{"formula": "ScAl", "sg": "Pm-3m", "case": "Re on Al's site", "xc": "r2SCAN", "Re Bader charge [e]": -2.49, "atomic magnetic moment of rhenium [Bohr magnetons]": 0, "V_rel [Å3]": -5.6, "shortest Re-Sc interatomic distance [Å]": 2.86, "shortest Re-Al interatomic distance [Å]": 3.32}
{"formula": "one rhenium atom on an unsupported 1T-PtS2 monolayer with two sulfur vacancies, one on each side, at the closest possible distance", "case": "relaxed adsorption geometry", "xc": "r2SCAN+rVV10", "q_Bader(Re) [e]": 0.72, "site-projected moment of Re (Hirshfeld scheme) [Bohr magnetons]": 2.87, "total magnetization [Bohr magnetons]": 3, "nearest-neighbor Re–Pt distance [Å]": 2.48}
{"formula": "Re-for-Ti substitution in amorphous Ti42Si8N50", "case": "arithmetic mean over sites", "xc": "r2SCAN", "remark": "a learned potential made the glass", "q_Bader(Re) [e]": 0.75, "QTAIM atomic volume of Re [Å3]": 16.1, "local moment on the Re atom [Bohr magnetons]": 0, "nearest-neighbor distance of Re [Å]": 2.03}
{"formula": "orthorhombic TiSi2", "sg": "Fddd, No. 70", "case": "Re_Si", "xc": "r2SCAN", "Re Bader charge [e]": -0.88, "atomic magnetic moment of rhenium [Bohr magnetons]": 0, "V_rel [Å3]": 4.0, "shortest Re-Ti interatomic distance [Å]": 2.56, "shortest Re-Si interatomic distance [Å]": 2.57}
{"formula": "interstitial Re in amorphous Ru50Ti50", "case": "initial guess: largest voids, structure relaxed, mean across sites", "xc": "r2SCAN", "remark": "a learned potential made the glass", "net Bader charge on Re at the saddle point of the lowest-barrier jump [e]": -0.76, "volume enclosed by the zero-flux surfaces around Re at the lowest-barrier hop's saddle point [Å3]": 19.9, "magnetic moment of Re at the saddle point of the lowest-barrier hop [Bohr magnetons]": 0, "NN distance of Re (saddle point, lowest-barrier hop) [Å]": 2.43}